Simulation summary

HSE06 predicts that CrRbKH5 (Pmmm) (remark: not the ground state) has an average distance between K and its 10 nearest neighbours of 2.843 angstrom.